LAK on r2SCAN geometries run on amorphous mixed oxide of indium, gallium and zinc in the atomic proportions 2:1:1, O atom (bonded to 3 In and 1 Zn; 3.10 Å from the defect) at an O vacancy holding one H (charge +1; as H on metal; the missing O was bonded to 2 In, 1 Ga and 1 Zn; nearest metals In at 2.1 Å, Zn at 2.2 Å, In at 2.2 Å, Ga at 2.5 Å and Zn at 3.0 Å) (remark: such values missed their lab check; a learned potential made the glass; the sign means little, as η is near 1) finished: ¹⁷O QCC (C_Q) = 1.74 MHz
HSE06 on r2SCAN geometries run on amorphous Ga-Zn oxide (Ga:Zn = 2:1), O atom (bonded to 3 Ga at 1.85 to 2.00 Å), defect-free, quenched sample 2 (remark: such values missed their lab check; a learned potential made the glass) finished: ¹⁷O QCC (C_Q) = 4.98 MHz
LAK on r2SCAN geometries run on amorphous In-Ga oxide (In:Ga = 1:1), O atom (bonded to 2 In and 2 Ga; 2.68 Å from the defect) at interstitial H (charge -1; as H on metal; nearest metals In at 1.8 Å, Ga at 2.3 Å, Ga at 2.9 Å, In at 3.0 Å and Ga at 3.2 Å) (remark: such values missed their lab check; a learned potential made the glass; usually not the lowest form at this charge) finished: ¹⁷O QCC (C_Q) = 3.08 MHz
DFT (r2SCAN) run on underdense amorphous InGaZnO₄ of density 5.24 g/cm³, O atom (bonded to 1 In, 1 Ga and 1 Zn; 2.81 Å from the defect) at an O vacancy holding two H (charge 0; as two H on metals; the missing O was bonded to 1 In, 1 Ga and 1 Zn; nearest metals Ga at 1.7 Å, Zn at 1.8 Å, In at 2.7 Å, Zn at 2.8 Å and In at 3.5 Å) (remark: such values missed their lab check; a learned potential made the glass) finished: ¹⁷O QCC (C_Q) = 4.65 MHz, quadrupolar asymmetry = 0.50
r2SCAN with semicore states run on amorphous mixed oxide of indium, gallium and zinc in the atomic proportions 5:1:6, O atom (bonded to 1 In and 3 Zn at 1.97 to 2.13 Å), defect-free, quenched sample 4 (remark: such values missed their lab check; a learned potential made the glass) finished: ¹⁷O QCC (C_Q) = 3.01 MHz
HSE06 on r2SCAN geometries run on amorphous mixed oxide of indium, gallium and zinc in the atomic proportions 5:1:3, O atom (bonded to 3 In; 3.38 Å from the defect) at an O vacancy (charge 0; the missing O was bonded to 2 In, 1 Ga and 1 Zn; nearest metals In at 1.6 Å, In at 2.0 Å, Zn at 2.5 Å, Ga at 2.8 Å and Zn at 3.6 Å) (remark: such values missed their lab check; a learned potential made the glass) finished: ¹⁷O QCC (C_Q) = 6.18 MHz
DFT (r2SCAN) run on amorphous mixed oxide of indium, gallium and zinc in the atomic proportions 2:1:2, O atom (bonded to 2 Ga and 1 Zn; 2.59 Å from the defect) at interstitial H (charge -1; as H on metal; nearest metals Zn at 1.6 Å, In at 2.1 Å, Zn at 2.5 Å, Ga at 2.5 Å and Zn at 3.2 Å) (remark: such values missed their lab check; a learned potential made the glass; usually not the lowest form at this charge; includes a lasting rearrangement of the glass) finished: ¹⁷O QCC (C_Q) = 5.73 MHz, quadrupolar asymmetry = 0.42
LAK on r2SCAN geometries run on amorphous mixed oxide of indium, gallium and zinc in the atomic proportions 1:3:6, O atom (bonded to 1 In, 1 Ga and 1 Zn at 1.82 to 2.09 Å), defect-free, quenched sample 4 (remark: such values missed their lab check; a learned potential made the glass) finished: ¹⁷O QCC (C_Q) = 4.49 MHz
DFT (r2SCAN) run on amorphous mixed oxide of indium, gallium and zinc in the atomic proportions 4:2:3, O atom (bonded to 3 In; 3.04 Å from the defect) at an O vacancy (charge 0; the missing O was bonded to 1 In, 1 Ga and 1 Zn; nearest metals Ga at 1.5 Å, Zn at 1.6 Å, In at 2.1 Å, In at 3.2 Å and In at 3.4 Å) (remark: such values missed their lab check; a learned potential made the glass) finished: ¹⁷O QCC (C_Q) = -3.59 MHz, quadrupolar asymmetry = 0.81
r2SCAN with semicore states run on amorphous mixed oxide of indium, gallium and zinc in the atomic proportions 2:2:1, O atom (bonded to 3 In and 1 Zn at 1.93 to 2.27 Å), defect-free, quenched sample 3 (remark: such values missed their lab check; a learned potential made the glass) finished: ¹⁷O QCC (C_Q) = 1.45 MHz
LAK on r2SCAN geometries run on amorphous ternary oxide containing indium and zinc in a mole ratio of 1 to 3, O atom (bonded to 1 In and 3 Zn at 1.95 to 2.14 Å), defect-free, quenched sample 4 (remark: such values missed their lab check; a learned potential made the glass) finished: ¹⁷O QCC (C_Q) = 2.99 MHz
DFT (r2SCAN) run on amorphous mixed oxide of indium, gallium and zinc in the atomic proportions 1:1:2, O atom (bonded to 3 Ga and 1 Zn; to 2 Ga and 1 Zn without the defect; 3.24 Å from the defect) at an O vacancy (charge 0; the missing O was bonded to 2 Ga and 1 Zn; nearest metals Ga at 1.6 Å, Ga at 1.6 Å, Zn at 2.4 Å, Zn at 3.2 Å and Zn at 3.6 Å) (remark: such values missed their lab check; a learned potential made the glass) finished: ¹⁷O QCC (C_Q) = -2.48 MHz, quadrupolar asymmetry = 0.75